[LDA] Hf2RuN3 (Immm) (remark: doubtful: it includes the strain energy of another functional's geometry): heat of formation = -1.42 eV atom⁻¹
[HSE06] intermetallic Ti2PtPdGa2 (P-6m2), at 12 GPa (remark: without LO-TO splitting): highest optical phonon frequency at Γ = 333 cm^-1